Calculated properties

near-interface O dangling bond back-bonded to two Hf for amorphous HfO2 on monolayer WSe2, 1.2 Å into the amorphous HfO2 from interface 2, total charge 0, reaction: O-H + H′2 → O-H′ + HH′
functional: RPBE
remark: one path at one site in one model; an end point may not be fully relaxed; not checked against measurements
energy difference between final and initial states, E_f − E_i: 0.00 eV

•Si≡(Ge,O,Si) dangling bond near the interface of the HfO2/SiO2/Si0.75Ge0.25(001) stack with the Si0.75Ge0.25 strained to Si, 0.6 Å into the Si0.75Ge0.25 from interface 1, the upper (001) face of Si0.75Ge0.25 against SiO2, total charge 0, reaction: Si• + H2O → Si-OH + H
functional: r2SCAN+rVV10
remark: one path at one site in one model; the released atom ends up bonded, not free; an end point may not be fully relaxed; the path dips below its start; the products have a lower arrangement; not checked against measurements
energy difference between final and initial states, E_f − E_i: -0.25 eV

regular Si-O bond near the interface of orthorhombic HfO2(100) on amorphous SiO2, 0.6 Å into the amorphous SiO2 from interface 1, total charge 0, reaction: among the atoms of Si-O + H2O, a step that breaks Hf-O, Hf-O and O-H and forms Hf-O and O-H
functional: r2SCAN
remark: one path at one site in one model; not checked against measurements
energy difference between final and initial states, E_f − E_i: 1.51 eV

dangling bond on a Ga atom back-bonded to two As and one O, near the interface between Al2O3 and In0.5Ga0.5As(001) terminated by cations, 0.5 Å into the In0.5Ga0.5As from interface 1, the upper cation-terminated (001) face of In0.5Ga0.5As against Al2O3, total charge 0, reaction: among the atoms of Ga-H + HCl, a step that breaks Cl-H and forms In-Cl, Al-O and H-H
functional: HSE06
remark: one path at one site in one model; the H2 is bound to the site; an end point may not be fully relaxed; the products have a lower arrangement; not checked against measurements
energy difference between final and initial states, E_f − E_i: -0.04 eV

V_O near the Al2O3/Ge(001) interface, 2.5 Å into the amorphous Al2O3 from interface 1, the upper (001) face of Ge against Al2O3, total charge +1, reaction: H in the O vacancy → the vacancy + H on a nearby anion
functional: HSE06
remark: one path at one site in one model; an end point may not be fully relaxed; the path dips below its start; the path dips below its end; not checked against measurements
energy difference between final and initial states, E_f − E_i: 2.05 eV

O vacancy near the interface of SiO2-on-Si(001) (structure model 3), 0.1 Å into the amorphous SiO2 from interface 1, total charge +1, reaction: Si-H-Si → Si-Si + H on a nearby anion
functional: r2SCAN
remark: one path at one site in one model; not checked against measurements
energy difference between final and initial states, E_f − E_i: 0.80 eV

•Ga≡N3 defect near the interface of SiO2 on polar-face Al0.25Ga0.75N, 0.6 Å into the Al0.25Ga0.75N from interface 1, the metal face, (0001), of Al0.25Ga0.75N against SiO2, total charge 0, reaction: among the atoms of Ga-Cl + H2O, a step that breaks Al-Cl and forms Al-O
functional: HSE06
remark: one path at one site in one model; the reactants have a lower arrangement; not checked against measurements
energy difference between final and initial states, E_f − E_i: -1.52 eV

oxygen vacancy (V_O) close to the interface between amorphous HfO2 and amorphous In3GaZn2O8, 2.8 Å into the amorphous In3GaZn2O8 from interface 2, total charge +2, reaction: H in the O vacancy + H on a nearby anion → the vacancy + H2
functional: HSE06
remark: one path at one site in one model; the vacancy has moved by the end; the reactants have a lower arrangement; not checked against measurements
energy difference between final and initial states, E_f − E_i: 0.57 eV

a regular Si-N bond near the interface of nitrided SiO2 on the polar faces of 4H-SiC, 0.3 Å into the amorphous SiO2 from interface 1, the Si face, (0001), of 4H-SiC against nitrided SiO2, total charge 0, reaction: among the atoms of Si-N + HCl, a step that breaks Si-C and Cl-H and forms Si-Cl, Si-C and N-H
functional: r2SCAN
remark: one path at one site in one model; the reactants have a lower arrangement; not checked against measurements
energy difference between final and initial states, E_f − E_i: -1.56 eV

non-defective Al–O bond near the amorphous Al2O3/1L-MoS2 interface, 2.1 Å into the amorphous Al2O3 from interface 1, total charge 0, reaction: among the atoms of Al-O + HF, a step that breaks Al-O, Al-O, Al-O and O-H and forms Al-O, Al-O and O-H
functional: r2SCAN+rVV10
remark: one path at one site in one model; may include a change elsewhere in the stack; not checked against measurements
energy difference between final and initial states, E_f − E_i: -0.30 eV

threefold-coordinated Ge atom bonded to two Ge and one O, close to the GeO2/Ge(001) interface, 0.9 Å into the Ge from interface 1, total charge 0, reaction: Ge• + HF → Ge-F + H
functional: HSE06
remark: one path at one site in one model; the path dips below its end; not checked against measurements
energy difference between final and initial states, E_f − E_i: 1.51 eV

Ge dangling bond with mixed back-bonding (two Si, one Ge) near SiO2-covered relaxed Si0.5Ge0.5(001), 0.9 Å into the Si0.5Ge0.5 from interface 1, total charge 0, reaction: Ge• + HCl → Ge-Cl + H
functional: LC-ωPBE
remark: one path at one site in one model; the released atom ends up bonded, not free; an end point may not be fully relaxed; the path dips below its start; the path dips below its end; the products have a lower arrangement; not checked against measurements
energy difference between final and initial states, E_f − E_i: -0.27 eV

N DB with two Ga back bonds and one Al back bond near the Si3N4/Al0.25Ga0.75N interfaces on the polar faces, 0.8 Å into the Al0.25Ga0.75N from interface 2, the N face, (000-1), of Al0.25Ga0.75N against Si3N4, total charge 0, reaction: N-H + H′2 → N-H′ + HH′
functional: HISS
remark: one path at one site in one model; not checked against measurements
energy difference between final and initial states, E_f − E_i: 0.00 eV

near-interfacial oxygen vacancy in the HfO2/GaN(0001) system, 4.8 Å into the amorphous HfO2 from interface 1, the Ga face, (0001), of GaN against HfO2, total charge +1, reaction: H in the O vacancy → the vacancy + H on a nearby anion
functional: HSE06
remark: one path at one site in one model; not checked against measurements
energy difference between final and initial states, E_f − E_i: 2.05 eV

threefold-coordinated Si atom bonded to two Si and one O, close to the HfO2/Si(001) interface, 0.4 Å into the Si from interface 1, the upper (001) face of Si against HfO2, total charge 0, reaction: Si-F + H2O → Si-OH + HF
functional: r2SCAN+rVV10
remark: one path at one site in one model; an end point may not be fully relaxed; not checked against measurements
energy difference between final and initial states, E_f − E_i: 0.64 eV

a Ge dangling bond (backed by three Ge) near the interface of HfO2 on Ge(001), 0.6 Å into the Ge from interface 1, the upper (001) face of Ge against HfO2, total charge +1, reaction: Ge-H + H on an anion → bare Ge + H2
functional: r2SCAN
remark: one path at one site in one model; an end point may not be fully relaxed; the path dips below its end; not checked against measurements
energy difference between final and initial states, E_f − E_i: 2.20 eV

a Ga dangling bond (backed by three N) near the interface of SiO2 on GaN(1-100), 0.7 Å into the GaN from interface 2, total charge 0, reaction: Ga• + HF → Ga-F + H
functional: r2SCAN
remark: one path at one site in one model; an end point may not be fully relaxed; not checked against measurements
energy difference between final and initial states, E_f − E_i: 0.78 eV

regular Si-N bond near the interface of Si3N4 on Si(001), 1.8 Å into the amorphous Si3N4 from interface 1, total charge 0, reaction: among the atoms of Si-N + H2O, a step that breaks Si-N and O-H and forms Si-O and N-H
functional: r2SCAN
remark: one path at one site in one model; not checked against measurements
energy difference between final and initial states, E_f − E_i: -0.22 eV

an O vacancy near the interface of Al2SiO5 on GaN(0001), 1.1 Å into the amorphous Al2SiO5 from interface 2, the N face, (000-1), of GaN against Al2SiO5, total charge 0, reaction: among the atoms of the O vacancy + H2, a step that breaks Al-Si and H-H and forms Al-H, Al-H, Al-H, O-Si and Si-H
functional: r2SCAN+rVV10
remark: one path at one site in one model; not checked against measurements
energy difference between final and initial states, E_f − E_i: -0.19 eV

O vacancy near where Al2O3 meets the (0001) face of 4H-SiC, 3.4 Å into the amorphous Al2O3 from interface 1, the Si face, (0001), of 4H-SiC against Al2O3, total charge +1, reaction: H in the O vacancy → the vacancy + H on a nearby anion
functional: r2SCAN
remark: one path at one site in one model; may include a change elsewhere in the stack; the products have a lower arrangement; not checked against measurements
energy difference between final and initial states, E_f − E_i: 1.73 eV